DFT results

rev-vdW-DF2 run on low-cristobalite SiO2(101) (single-silanol coverage: 4.9 nm⁻²), band of the bend of OH bonded to Si (mixed with the Si-O stretch of OH bonded to Si; motion of the slab's own bonds; the higher in wavenumber of 2 such; one mode per cell) at the reacting site after the step Mg-O-H* + HfCl4 → Mg-O-HfCl3* + HCl (earlier: MgCp2 binds at O-H and loses Cp as CpH, then H2O replaces the grafted group's Cp with OH, releasing CpH), 1.6 nm² per periodic cell (remark: not checked against measurements; the product may have lower forms) finished: infrared intensity (per cell, field normal to the surface) = 16 km/mol